Calculated properties

Within r²SCAN, cubic Ni$_{32}$B (nickel boride) in Pm$\bar{3}$m (no spin) is found to have a density of 9.21 g/cm³, a cohesive energy of 4.59 eV/atom and a states at Fermi level of 2.979 per eV per atom.
Within HSE06, as a correction to r²SCAN, the monoclinic ordered In$_{0.125}$Al$_{0.875}$N (001) surface in Cm (remark: from the mean of two faces 0.7 eV apart) is found to have an electron affinity by HSE06 of 1.77 eV and an ionisation energy by HSE06 at the most stable face of 6.34 eV.
Within r²SCAN, Zn2Si2Sb3P in C2 (remark: no self-trapped carrier was found) is found to have a hole self-trapping energy of 0.00 eV.
the InTlS$_{2}$-III (0001) surface in P6$_{3}$/mmc was studied in r²SCAN+rVV10 (remark: may be polar), where its surface energy equals 0.8 J/m2.